Calculated properties

PBEsol gives a neutral vacancy on the Mg sublattice (site 3 of 3) in CaMg₅Se₆ (C2/m, #12) (supercell of 36 atoms) (remark: doubtful: the moment doesn't fit the electron count, so bands are partly filled on this k-mesh) a total spin moment m_s of the cell of 0.568 μB and a largest on-site spin moment of 0.061 μB.